Computed values

monoclinic HfO2 (P21/c), Sn on Hf's site next to Ti on Hf's site, charge +1, spin 1/2, about C1 symmetry, nucleus: O with 1 Ti at 2.06 Å, 1 Hf at 2.23 Å and 1 Sn at 2.27 Å, with the most spin
functional: HSE06 hybrid DFT
¹⁷O HFC principal value A_ii (lowest in magnitude): 74.6 MHz
oxygen-17 hyperfine interaction tensor eigenvalue with the middle absolute value: 75.8 MHz
largest-magnitude principal value of the ¹⁷O hyperfine tensor: -294 MHz
core correction A_1c to the ¹⁷O Fermi-contact hyperfine coupling: 106 MHz

α-Al2O3 (R-3c), La on Al's site next to Zn on Al's site, charge 0, spin 1/2, about C1 symmetry, nucleus: O with 3 Al at 1.85 to 1.97 Å, with the most spin
functional: HSE06 hybrid DFT
¹⁷O HFC principal value A_ii (lowest in magnitude): 26.2 MHz
oxygen-17 hyperfine interaction tensor eigenvalue with the middle absolute value: 26.5 MHz
largest-magnitude principal value of the ¹⁷O hyperfine tensor: -246 MHz
core correction A_1c to the ¹⁷O Fermi-contact hyperfine coupling: 76.7 MHz

m-zirconia, C–Al defect pair (C_{O}–Al_{Zr}), charge +2, spin 1/2, on the O site with 3 Zr at a mean 2.09 Å, about C1 symmetry, nucleus: O with 1 Al at 1.88 Å and 3 Zr at 2.19 to 2.30 Å, 2.72 Å from the atom with the most spin
functional: HSE06 hybrid DFT
¹⁷O HFC principal value A_ii (lowest in magnitude): -5.82 MHz
oxygen-17 hyperfine interaction tensor eigenvalue with the middle absolute value: -5.88 MHz
largest-magnitude principal value of the ¹⁷O hyperfine tensor: -12.5 MHz
core correction A_1c to the ¹⁷O Fermi-contact hyperfine coupling: 1.51 MHz